According to GGA-PBE, GaCu2ScO4 [P-3m1] has a lowest zone-centre optic mode frequency (negative when imaginary) of 50.16 cm⁻¹, an ε_∞ (isotropic average) of 5.904 and a direction-averaged n(0) of 2.430. At the r²SCAN level, anti-CdCl2-type Cs2O [R-3m] (+2.4% biaxial strain in the (0001) plane, other dimensions held) shows a lowest zone-centre optic mode frequency (negative when imaginary) of 50.02 cm⁻¹, an ε_∞ (isotropic average) of 3.943 and a direction-averaged n(0) of 1.986. At the PET-OMat-S (machine-learned potential) level, Ge3Si3N8 [R3] shows a lowest zone-centre optic mode frequency (negative when imaginary) of 168.6 cm⁻¹. At the GGA-PBE level, ZnMgO2 [R-3m] shows a lowest zone-centre optic mode frequency (negative when imaginary) of 151.2 cm⁻¹ and an ε_∞ (isotropic average) of 4.067. At the GGA-PBEsol level, tetragonal TiPbO3 [P4mm] (at 2.5 GPa) shows a lowest zone-centre optic mode frequency (negative when imaginary) of 74.31 cm⁻¹, an ε_∞ (isotropic average) of 7.594 and a direction-averaged n(0) of 2.756. In the lab, TiPbO3 (P4mm) at ambient pressure shows an electronic permittivity of 6.25. In the lab, TiPbO3 (tetragonal, P4mm) at ambient pressure shows a refractive index of 2.75 (at 589 nm). According to r2SCAN+D3(BJ)-ATM, w-BN [P63mc] has a lowest zone-centre optic mode frequency (negative when imaginary) of 487.7 cm⁻¹ and an ε_∞ (isotropic average) of 4.457. When BN (cubic) is measured, the electronic permittivity is 4.5 (polycrystal, 298 K, hot-pressed compact of crystallites, infrared reflectivity oscillator analysis). According to LDA, BP [Fmm2] has a lowest zone-centre optic mode frequency (negative when imaginary) of 278.3 cm⁻¹. According to SevenNet-l3i5 (machine-learned potential), Sn2GeSiO8 [Pmmm] has a lowest zone-centre optic mode frequency (negative when imaginary) of 107.4 cm⁻¹. At the PBE+D3 level, hexagonal InN (under biaxial strain of +2% in the (0001) plane) shows a lowest zone-centre optic mode frequency (negative when imaginary) of 76.87 cm⁻¹. At the PET-OMat-S (machine-learned potential) level, SiMoTa2O8 [P-4m2] shows a lowest zone-centre optic mode frequency (negative when imaginary) of -171.4 cm⁻¹. At the PET-OMAD-S (machine-learned potential) level, ZnPt [P63/mmc] shows a lowest zone-centre optic mode frequency (negative when imaginary) of 111.9 cm⁻¹. According to GGA-PBEsol, rock-salt AlN (-3% (001) biaxial strain, out-of-plane dimension fixed) has a lowest zone-centre optic mode frequency (negative when imaginary) of 459.7 cm⁻¹. At the PET-OMAD-S (machine-learned potential) level, Ge7Si [Amm2] (strained +6.75% in shear between [001] and [100]) shows a lowest zone-centre optic mode frequency (negative when imaginary) of 54.89 cm⁻¹. According to r²SCAN, a free-standing 2D crystal of BSb has a lowest zone-centre optic mode frequency (negative when imaginary) of -185.8 cm⁻¹. At the SevenNet-l3i5 (machine-learned potential) level, AlScY6N8 [C2/m] shows a lowest zone-centre optic mode frequency (negative when imaginary) of -77.17 cm⁻¹. According to revTPSS, NaBr2F [P4/mmm] (remark: doubtful) has a lowest zone-centre optic mode frequency (negative when imaginary) of 49.92 cm⁻¹. At the rigid-ion Morse (force field) level, Ruddlesden-Popper TiSr2O4 [I4/mmm] (at 10 GPa) shows a lowest zone-centre optic mode frequency (negative when imaginary) of 119.3 cm⁻¹. At the EAM (force field) level, NiFeMo [P3m1] shows a lowest zone-centre optic mode frequency (negative when imaginary) of 68.72 cm⁻¹. According to MACE-MPA-0 (machine-learned potential), PtCoHf2Si4 [Pm] (remark: doubtful: it relaxed to a cell whose proportions differ from the given one's by over 8%) has a lowest zone-centre optic mode frequency (negative when imaginary) of 53.15 cm⁻¹. At the GGA-PBEsol level, Ti [P6/mmm] shows a lowest zone-centre optic mode frequency (negative when imaginary) of 138.1 cm⁻¹. At the vdW-DF-cx level, MoSTe [R3m] (+2.4% (0001) biaxial strain, out-of-plane dimension fixed) shows a lowest zone-centre optic mode frequency (negative when imaginary) of 160.7 cm⁻¹. According to GGA-PBEsol, CuPt-ordered AlGaAs2 has a lowest zone-centre optic mode frequency (negative when imaginary) of 63.09 cm⁻¹. According to PET-MAD-S 1.6 (machine-learned potential), AlGaInSb3 [P3m1] has a lowest zone-centre optic mode frequency (negative when imaginary) of 35.54 cm⁻¹. According to GGA-PBEsol, Al2GaPAs2 [P3m1] (-0.5% uniaxial deformation along [0001]) has a lowest zone-centre optic mode frequency (negative when imaginary) of 59.83 cm⁻¹, an ε_∞ (isotropic average) of 10.27 and a direction-averaged n(0) of 3.205. According to SevenNet-l3i5 (machine-learned potential), Ni5Fe2 [C2/m] has a lowest zone-centre optic mode frequency (negative when imaginary) of 118.0 cm⁻¹. According to GGA-PBEsol, Pt2NCl [P-4m2] (under biaxial strain of +1.6% in the (001) plane) has a lowest zone-centre optic mode frequency (negative when imaginary) of 102.4 cm⁻¹. At the GGA-PBE level, Cd4PTe2Br [Pmm2] shows a lowest zone-centre optic mode frequency (negative when imaginary) of 24.48 cm⁻¹. According to PET-OMat-S (machine-learned potential), LiPC2O6 [R32] has a lowest zone-centre optic mode frequency (negative when imaginary) of -234.8 cm⁻¹. According to MACE-MPA-0 (machine-learned potential), CuSnO2 [I4mm] has a lowest zone-centre optic mode frequency (negative when imaginary) of 133.2 cm⁻¹. At the GFN1-xTB (tight binding) level, Ti2V3MoN6 [P3m1] (remark: doubtful: it relaxed to a cell whose proportions differ from the given one's by over 8%) shows a lowest zone-centre optic mode frequency (negative when imaginary) of 76.59 cm⁻¹. At the GGA-PBEsol level, TiO2 [Pbcn] (using the SnO2 cell parameters) shows a lowest zone-centre optic mode frequency (negative when imaginary) of -204.1 cm⁻¹, an ε_∞ (isotropic average) of 7.354 and a direction-averaged n(0) of 2.712. In the lab, unstrained TiO2 (anatase, I41/amd) shows a refractive index of 2.52. In the lab, unstrained TiO2 (rutile, P42/mnm) shows an electronic permittivity of 7.37 (weighted mean over directions). At the PET-OMat-S (machine-learned potential) level, CoNiAl3 [R3m] shows a lowest zone-centre optic mode frequency (negative when imaginary) of 104.2 cm⁻¹.